PAsO4 (Pnma) / PBEsol+U / theoretical largest energy gap near the Fermi level 4.747 eV / theoretical highest occupied to lowest unoccupied eigenvalue gap 4.747 eV
Sn4GeSeTe4 (Cm) / r2SCAN meta-GGA / theoretical largest energy gap near the Fermi level 0.340 eV / theoretical highest occupied to lowest unoccupied eigenvalue gap 0.340 eV
Hf2ZrTiO8 (Pm) / mBJ / theoretical largest energy gap near the Fermi level 4.049 eV / theoretical highest occupied to lowest unoccupied eigenvalue gap 4.049 eV
PbTi2SnO6 (P4mm), substitutional fluorine impurity at the oxygen site (F(O)) (1-fold site), 16.7% F / WC / theoretical largest energy gap near the Fermi level 1.317 eV / theoretical highest occupied to lowest unoccupied eigenvalue gap 0.000 eV
Y2InN3 (P-3m1), neutral Y-on-In antisite, 24-atom cell / mBJ / theoretical largest energy gap near the Fermi level 1.918 eV / theoretical highest occupied to lowest unoccupied eigenvalue gap 1.918 eV
GaP (gallium phosphide) (R-3m), under +0.75% of biaxial strain in the (0001) plane / PBE+D3 / theoretical largest energy gap near the Fermi level 0.838 eV / theoretical highest occupied to lowest unoccupied eigenvalue gap 0.838 eV; vs expt.: unstrained GaP (phase not stated): band gap 2.24 eV (indirect, approximate)
thortveitite-type magnesium pyroarsenate, substitutional phosphorus impurity at the arsenic site (P(As)), 1 in 6 / HSE06+D3(BJ)-ATM / theoretical largest energy gap near the Fermi level 5.277 eV / theoretical highest occupied to lowest unoccupied eigenvalue gap 5.277 eV
KMgScN2 (P-4m2), neutral vacant magnesium site (Va(Mg)), 40-atom cell / r²SCAN+D3(BJ) / theoretical largest energy gap near the Fermi level 1.588 eV / theoretical highest occupied to lowest unoccupied eigenvalue gap 0.000 eV
LaYO3 (lanthanum yttrium oxide) (P3m1), neutral vacant oxygen site (Va(O)) (12-fold site), 30-atom cell / GGA-PBEsol / theoretical largest energy gap near the Fermi level 2.853 eV / theoretical highest occupied to lowest unoccupied eigenvalue gap 0.741 eV
HfSiC2 (Cmc21), neutral O interstitial, under +1.5% of biaxial strain in the (10-10) plane (on the ordered crystal's own axes), 32-atom cell / HSE06+D3(BJ)-ATM / theoretical largest energy gap near the Fermi level 1.636 eV / theoretical highest occupied to lowest unoccupied eigenvalue gap 1.636 eV
HfZrTi2O8 (I-4m2), neutral vacant titanium site (Va(Ti)) (site 2 of 2), 36-atom cell / GGA-PBE / theoretical largest energy gap near the Fermi level 2.138 eV / theoretical highest occupied to lowest unoccupied eigenvalue gap 0.225 eV
chalcopyrite silver aluminum telluride, substitutional indium impurity at the aluminum site (In(Al)), 1 in 10 / PBE0 / theoretical largest energy gap near the Fermi level 2.639 eV / theoretical highest occupied to lowest unoccupied eigenvalue gap 2.639 eV; vs expt.: undoped AgAlTe2 (chalcopyrite, I-42d): band gap 2.27 eV (direct)
hexagonal mercuric oxide, under -0.75% of biaxial strain in the (0001) plane / PBE+D3(BJ) / theoretical largest energy gap near the Fermi level 1.172 eV / theoretical highest occupied to lowest unoccupied eigenvalue gap 1.172 eV; vs expt.: unstrained HgO (montroydite, Pnma): band gap 1.9 eV
Sc2InAlO6 (R3), substitutional zirconium impurity at the scandium site (Zr(Sc)) (site 1 of 2), 1 in 8 / GGA-PBEsol / theoretical largest energy gap near the Fermi level 3.311 eV / theoretical highest occupied to lowest unoccupied eigenvalue gap 0.000 eV
ordered ZnS0.5Se0.5 (P3m1), neutral oxygen at an interstitial site (O(i)), 36-atom cell / PBE0 / theoretical largest energy gap near the Fermi level 3.466 eV / theoretical highest occupied to lowest unoccupied eigenvalue gap 3.466 eV
HfTiO4 (P21) / HSE06 hybrid DFT / theoretical largest energy gap near the Fermi level 4.371 eV / theoretical highest occupied to lowest unoccupied eigenvalue gap 4.371 eV; vs expt.: HfTiO4 (orthorhombic, Pbcn): optical gap 3.42 eV (film, annealed, indirect allowed transition, XPS Hf:Ti 0.38:0.62, optical absorption)
SbTiNbO6 (P-1), N substituting for O (site 4 of 6), 8.33% N / HSE03 / theoretical largest energy gap near the Fermi level 1.720 eV / theoretical highest occupied to lowest unoccupied eigenvalue gap 1.720 eV / net spin magnetisation per cell 1 μB / largest single-site spin moment (m_max) 0.574 μB
SiGe3S8 (C2) / optB86b-vdW / theoretical largest energy gap near the Fermi level 1.555 eV / theoretical highest occupied to lowest unoccupied eigenvalue gap 1.555 eV
In2AlN3 (Cmc21) / HSE06 hybrid DFT / theoretical largest energy gap near the Fermi level 1.546 eV / theoretical highest occupied to lowest unoccupied eigenvalue gap 1.546 eV
GeSi2N4 (Cc), substitutional boron impurity at the silicon site (B(Si)) (site 2 of 2), 1 in 8 / HSE06 hybrid DFT (remark: doubtful: the moment doesn't fit the electron count, so bands are partly filled on this k-mesh) / theoretical largest energy gap near the Fermi level 4.485 eV / theoretical highest occupied to lowest unoccupied eigenvalue gap 0.000 eV / net spin magnetisation per cell 0.500 μB / largest single-site spin moment (m_max) 0.132 μB
In4N3P (P-43m), neutral vacant phosphorus site (Va(P)), 32-atom cell / r²SCAN+D4 / theoretical largest energy gap near the Fermi level 0.232 eV / theoretical highest occupied to lowest unoccupied eigenvalue gap 0.000 eV
Cu2InGaO4 (P-6m2) / HSE06 hybrid DFT / theoretical largest energy gap near the Fermi level 1.626 eV / theoretical highest occupied to lowest unoccupied eigenvalue gap 1.626 eV
AuAlC2N4 (C2/m), neutral vacant nitrogen site (Va(N)) (site 1 of 2), 24-atom cell / HSE06 hybrid DFT / theoretical largest energy gap near the Fermi level 2.198 eV / theoretical highest occupied to lowest unoccupied eigenvalue gap 0.419 eV / net spin magnetisation per cell 0.999 μB / largest single-site spin moment (m_max) 0.061 μB
GaAlAsSb (P3m1), neutral As-on-Sb antisite, 36-atom cell / HSE06 hybrid DFT / theoretical largest energy gap near the Fermi level 1.191 eV / theoretical highest occupied to lowest unoccupied eigenvalue gap 1.191 eV